Calculated properties

Formula & Symmetry & System & Functional & Remark & log10 of the equilibrium concentration of dissolved Cl in atoms per host atom at 100 °C & log10 of the equilibrium concentration of dissolved Cl in atoms per host atom at 400 °C & log10 of the equilibrium concentration of dissolved Cl in atoms per host atom at 800 °C \\
\hline
cubic Pd & Fm-3m & interstitial Cl (Cl$_\text{i}$), 1 bar Cl$_{2}$ atmosphere, in the absence of compound formation & r2SCAN & not checked against measurements; run without spin, though r2SCAN would give the crystal moments & -47.1 & -28.3 & -19.5 \\
Pt & Fm-3m & interstitial Cl, under 1 bar of Cl2, if no compound forms & PBEsol on rescaled r2SCAN geometries & not checked against measurements; run without spin, though r2SCAN would give the crystal moments; the small cell strains the interstitial, raising its energy & -78.7 & -45.8 & -30.4 \\
cubic IrAl & Pm-3m & interstitial Cl (Cl$_\text{i}$), 1 bar Cl$_{2}$ atmosphere, in the absence of compound formation & r2SCAN & not checked against measurements; the real crystal is probably full of vacancies, unlike this ideal one; the small cell strains the interstitial, raising its energy & -120.2 & -68.6 & -44.6 \\
Rh & Fm-3m & Cl trapped at a vacancy, vacancies in equilibrium, under 1 bar of Cl2, if no compound forms & r2SCAN & not checked against measurements & -39.9 & -23.4 & -15.7 \\
cubic NiAl & Pm-3m & interstitial Cl (Cl$_\text{i}$), P_HCl = P_H$_{2}$ = 1 bar, solid solution only, compounds not considered & PBEsol on rescaled r2SCAN geometries & not checked against measurements; the small cell strains the interstitial, raising its energy & -87.2 & -50.4 & -33.2 \\
cubic ZrN & Fm-3m & interstitial Cl (Cl$_\text{i}$), Cl_N plus the kicked-out N atom, p_HCl = p_H$_{2}$ = 1 bar, competing compounds not considered & r2SCAN & not checked against measurements; the small cell strains the interstitial, raising its energy & -104.4 & -60.0 & -39.3 \\
cubic TaC & Fm-3m & interstitial Cl (Cl$_\text{i}$), Cl on the C site with the host atom pushed off it, p(Cl$_{2}$) = 1 bar, assuming no compound formation & r2SCAN+rVV10 on rescaled r2SCAN geometries & not checked against measurements; the small cell strains the interstitial, raising its energy & -112.7 & -64.3 & -41.8 \\
cubic RuSi & Pm-3m & interstitial Cl (Cl$_\text{i}$), P_HCl = P_H$_{2}$ = 1 bar, solid solution only, compounds not considered & RPBE on rescaled r2SCAN geometries & not checked against measurements; the small cell strains the interstitial, raising its energy & -133.4 & -76.2 & -49.6 \\
cubic Cu & Fm-3m & interstitial Cl (Cl$_\text{i}$), 1 bar Cl$_{2}$ atmosphere, in the absence of compound formation & r2SCAN & not checked against measurements; the small cell strains the interstitial, raising its energy & -59.9 & -35.2 & -23.8 \\
RhAl & Pm-3m & interstitial Cl, under 1 bar of Cl2, if no compound forms & r2SCAN+rVV10 on rescaled r2SCAN geometries & not checked against measurements; the small cell strains the interstitial, raising its energy & -101.4 & -58.1 & -37.9 \\
hexagonal Ru & P6$_{3}$/mmc & bound vacancy–chlorine pair, vacancies in thermal equilibrium, HCl and H$_{2}$ partial pressures of 1 bar each, neglecting compound formation & PBEsol on rescaled r2SCAN geometries & not checked against measurements & -63.6 & -37.3 & -25.0 \\
cubic Ta & Im-3m & interstitial Cl (Cl$_\text{i}$), 1 bar Cl$_{2}$ atmosphere, in the absence of compound formation & r2SCAN & not checked against measurements & -24.7 & -15.7 & -11.5 \\
cubic Ir & Fm-3m & bound vacancy–chlorine pair, vacancies in thermal equilibrium, HCl and H$_{2}$ partial pressures of 1 bar each, neglecting compound formation & r2SCAN+rVV10 on rescaled r2SCAN geometries & not checked against measurements & -74.9 & -43.3 & -28.5 \\
cubic Ni & Fm-3m & bound vacancy–chlorine pair, ferromagnetic host with equilibrated vacancies, in 1 bar HCl + 1 bar H$_{2}$, compound phases excluded & r2SCAN on rescaled RPBE geometries & not checked against measurements; this functional tends to overestimate metals' moments & -48.7 & -28.4 & -18.9 \\
tetragonal CuAl$_{2}$ & I4/mcm & interstitial Cl (Cl$_\text{i}$), 1 bar Cl$_{2}$ atmosphere, in the absence of compound formation & PBEsol on rescaled r2SCAN geometries & not checked against measurements & -21.1 & -13.9 & -10.5 \\
hexagonal TaN & P-62m & interstitial Cl (Cl$_\text{i}$), Cl on the N site with the host atom pushed off it, p(Cl$_{2}$) = 1 bar, assuming no compound formation & r2SCAN+rVV10 on rescaled r2SCAN geometries & not checked against measurements; the small cell strains the interstitial, raising its energy & -93.1 & -53.8 & -35.5 \\
tetragonal TiAl$_{3}$ & I4/mmm & interstitial Cl (Cl$_\text{i}$), P_HCl = P_H$_{2}$ = 1 bar, solid solution only, compounds not considered & r2SCAN+rVV10 on rescaled r2SCAN geometries & not checked against measurements & -66.3 & -39.1 & -26.4 \\
cubic Ni$_{3}$Al & Pm-3m & interstitial Cl (Cl$_\text{i}$), P_HCl = P_H$_{2}$ = 1 bar, solid solution only, compounds not considered & PBEsol on rescaled r2SCAN geometries & not checked against measurements; run without spin, though r2SCAN would give the crystal moments; the small cell strains the interstitial, raising its energy & -66.0 & -38.8 & -26.1 \\
cubic ScAl & Pm-3m & interstitial Cl (Cl$_\text{i}$), P_HCl = P_H$_{2}$ = 1 bar, solid solution only, compounds not considered & RPBE on rescaled r2SCAN geometries & not checked against measurements & -34.6 & -21.4 & -15.2 \\
cubic Mo$_{3}$Al & Pm-3n & interstitial Cl (Cl$_\text{i}$), 1 bar Cl$_{2}$ atmosphere, in the absence of compound formation & r2SCAN & not checked against measurements & -92.0 & -53.2 & -35.1 \\
trigonal Ta$_{2}$N & P-31m & interstitial Cl (Cl$_\text{i}$), Cl_N plus the kicked-out N atom, p_HCl = p_H$_{2}$ = 1 bar, competing compounds not considered & r2SCAN+rVV10 on rescaled r2SCAN geometries & not checked against measurements; the lowest interstitial has a host atom off its site, which may take a high barrier to reach & -88.5 & -51.6 & -34.4 \\
orthorhombic TiSi$_{2}$ & Fddd & interstitial Cl (Cl$_\text{i}$), Cl on the Si site with the host atom pushed off it, p(Cl$_{2}$) = 1 bar, assuming no compound formation & r2SCAN & not checked against measurements & -50.7 & -30.1 & -20.5 \\
CoAl & Pm-3m & interstitial Cl, under 1 bar of Cl2, if no compound forms & r2SCAN+rVV10 on rescaled r2SCAN geometries & not checked against measurements; run without spin, though r2SCAN would give the crystal moments; the small cell strains the interstitial, raising its energy & -107.2 & -61.4 & -40.1 \\